ωB97M-V//ωB97X-D3(BJ) gives the gas-phase dissociative ionization e⁻ + HfF4(NMe3) → HfF4⁺ + NMe3 + 2 e⁻ (remark: not checked against measurements) a thermochemical threshold at 0 K of 15.28 eV.